1. MoB3 [R-3m], ε_biax = +0.8% in the (0001) plane: DFT-r2SCAN (remark: without LO-TO splitting) highest Γ-point phonon frequency 930 cm^-1
2. B4 MgSe, biaxially strained by +1.5% in the (11-20) plane, cell otherwise fixed: DFT-r2SCAN mean nearest-neighbour (NN) spacing 2.597 Å, smallest first-neighbour distance of magnesium 2.597 Å, longest Mg bond length in the first coordination shell 2.609 Å